Calculated properties

ZrSiO4 (I41/amd), +0.5% biaxial strain in the (100) plane
functional: PBE
remark: doubtful
electron band mass: 3.14 m_0

CaZn2P2 (P-3m1), biaxial ε_∥ = +1%, (0001) plane
functional: SCAN
electron band mass: 0.33 m_0